{"formula": "CoAgCu6", "sg": "P4/mmm", "case": "neutral Co-site vacancy, 32-atom cell", "xc": "PBEsol", "density of states within about 0.4 eV of the Fermi energy [states/eV per atom]": 0.648, "spin polarization around the Fermi energy [%]": -46.56, "total spin magnetic moment of the cell [μ_B]": 2.848, "maximum local spin moment [μ_B]": 1.288}
{"formula": "Hf3CuZn8", "sg": "Cm", "case": "neutral N at an interstitial site, 36-atom cell", "xc": "HSE06", "density of states within about 0.4 eV of the Fermi energy [states/eV per atom]": 0.403}
{"formula": "Nb2MoRu4Ag", "sg": "P4/mmm", "case": "Pd substituting for Ag, 1 in 4", "xc": "rev-vdW-DF2", "density of states within about 0.4 eV of the Fermi energy [states/eV per atom]": 0.925}
{"formula": "Sc2TiSnN", "sg": "P4/mmm", "case": "vanadium substituting for Sc, 1 in 12", "xc": "r2SCAN", "remark": "doubtful", "density of states within about 0.4 eV of the Fermi energy [states/eV per atom]": 0.585, "total spin magnetic moment of the cell [μ_B]": 6.812}
{"formula": "C15 TaV2", "case": "Na substituting for Ta, 1 in 8", "xc": "SCAN", "remark": "doubtful", "density of states within about 0.4 eV of the Fermi energy [states/eV per atom]": 1.137}
{"formula": "AuCu5Sn5Bi", "sg": "P1", "xc": "AM05", "density of states within about 0.4 eV of the Fermi energy [states/eV per atom]": 0.371}
{"formula": "Sc8AgGa2", "sg": "C2/m", "xc": "PBEsol", "density of states within about 0.4 eV of the Fermi energy [states/eV per atom]": 1.265}
{"formula": "Y2Au3Al4Sn", "sg": "C222", "xc": "HISS", "density of states within about 0.4 eV of the Fermi energy [states/eV per atom]": 0.241}
{"formula": "TaWMo2Se8", "sg": "Imm2", "case": "Nb substituting for Mo, 1 in 4", "xc": "LDA", "remark": "doubtful: the cells may differ in a second way, such as a distortion that only some of them made, so their differences needn't come from the stated change", "density of states within about 0.4 eV of the Fermi energy [states/eV per atom]": 0.447}
{"formula": "Ca2RhPdN", "sg": "P4/mmm", "case": "neutral Pd-on-Ca antisite, 40-atom cell", "xc": "optPBE-vdW", "density of states within about 0.4 eV of the Fermi energy [states/eV per atom]": 0.445}
{"formula": "ZrWTi3C5", "sg": "R3m", "case": "neutral C-site vacancy (site 1 of 5), 40-atom cell", "xc": "r²SCAN+SOC", "density of states within about 0.4 eV of the Fermi energy [states/eV per atom]": 0.263}
{"formula": "ZrNiGe2", "sg": "P4/nmm", "xc": "PBEsol", "density of states within about 0.4 eV of the Fermi energy [states/eV per atom]": 0.636}
{"formula": "Sr5Ga2Sb", "sg": "Fmmm", "case": "neutral Sr-site vacancy (14-fold site), 32-atom cell", "xc": "optB86b-vdW", "density of states within about 0.4 eV of the Fermi energy [states/eV per atom]": 0.836}
{"formula": "Nb5Ge2Sb", "sg": "Fmmm", "case": "As substituting for Sb, 1 in 4", "xc": "r2SCAN", "density of states within about 0.4 eV of the Fermi energy [states/eV per atom]": 0.528}
{"formula": "Mn3Pd4Zn", "sg": "I4/mmm", "xc": "r2SCAN", "density of states within about 0.4 eV of the Fermi energy [states/eV per atom]": 0.292, "maximum local spin moment [μ_B]": 4.241}
{"formula": "Sr3Fe2SnO9", "sg": "P-3", "case": "neutral Sr vacancy (site 2 of 2), 45-atom cell", "xc": "N12", "density of states within about 0.4 eV of the Fermi energy [states/eV per atom]": 0.349, "spin polarization around the Fermi energy [%]": -32.25, "total spin magnetic moment of the cell [μ_B]": 19.7, "maximum local spin moment [μ_B]": 2.889}
{"formula": "TaV3Pt8Ni4", "sg": "I222", "xc": "N12", "density of states within about 0.4 eV of the Fermi energy [states/eV per atom]": 0.945, "maximum local spin moment [μ_B]": 0.001}
{"formula": "HfTa2Nb3N6", "sg": "P-6m2", "case": "Zr substituting for Ta, 1 in 8", "xc": "r2SCAN", "density of states within about 0.4 eV of the Fermi energy [states/eV per atom]": 0.223}
{"formula": "HfGaAl2", "sg": "I4/mmm", "xc": "r2SCAN", "density of states within about 0.4 eV of the Fermi energy [states/eV per atom]": 0.282}
{"formula": "BaSrZn2", "sg": "R3m", "case": "neutral Ba-on-Sr antisite, 28-atom cell", "xc": "HSE06", "density of states within about 0.4 eV of the Fermi energy [states/eV per atom]": 0.822}
{"formula": "Pt5Zn2Al", "sg": "Pbam", "case": "Ag substituting for Pt (next to 1 Al, 7 Pt and 4 Zn), 1 in 20", "xc": "r²SCAN+SOC", "density of states within about 0.4 eV of the Fermi energy [states/eV per atom]": 0.315}
{"formula": "LaPd2Al2", "sg": "P4/nmm", "case": "Zn substituting for Pd (4-fold site), 1 in 16", "xc": "r2SCAN", "density of states within about 0.4 eV of the Fermi energy [states/eV per atom]": 0.663}
{"formula": "In3Ga3N4As2", "sg": "P3m1", "case": "neutral As antisite on the Ga site (site 2 of 3), 36-atom cell", "xc": "HSE06", "density of states within about 0.4 eV of the Fermi energy [states/eV per atom]": 0.094}
{"formula": "Zr5Pb3Sb", "sg": "P63/mcm", "case": "neutral Pb antisite on the Zr site (8-fold site), 36-atom cell", "xc": "r2SCAN", "density of states within about 0.4 eV of the Fermi energy [states/eV per atom]": 0.533}
{"formula": "TaRh", "sg": "P4/nmm", "case": "neutral Ta vacancy, 32-atom cell", "xc": "PBEsol", "density of states within about 0.4 eV of the Fermi energy [states/eV per atom]": 0.851}
{"formula": "La3Ga3Al", "sg": "P-1", "xc": "PBEsol", "density of states within about 0.4 eV of the Fermi energy [states/eV per atom]": 0.636}
{"formula": "CoNi3Cu2Al6", "sg": "Amm2", "xc": "LDA", "density of states within about 0.4 eV of the Fermi energy [states/eV per atom]": 0.393}
{"formula": "Hf2Sn", "sg": "I4/mcm", "case": "Ge substituting for Sn, 1 in 8", "xc": "PBEsol", "density of states within about 0.4 eV of the Fermi energy [states/eV per atom]": 0.454}
{"formula": "V4In2CN", "sg": "P-3m1", "case": "P substituting for C, 1 in 4", "xc": "PBEsol", "density of states within about 0.4 eV of the Fermi energy [states/eV per atom]": 0.807}
{"formula": "Ca4AlSn3", "sg": "I4/mcm", "xc": "LDA", "density of states within about 0.4 eV of the Fermi energy [states/eV per atom]": 0.293}
{"formula": "Hf2CSn", "sg": "R3m", "case": "neutral Hf-site vacancy (site 2 of 2), 28-atom cell", "xc": "r2SCAN", "density of states within about 0.4 eV of the Fermi energy [states/eV per atom]": 0.320}
{"formula": "Nb2PtPd9", "sg": "P4/mmm", "case": "neutral Pt antisite on the Pd site (site 3 of 4), 24-atom cell", "xc": "r2SCAN", "density of states within about 0.4 eV of the Fermi energy [states/eV per atom]": 0.469}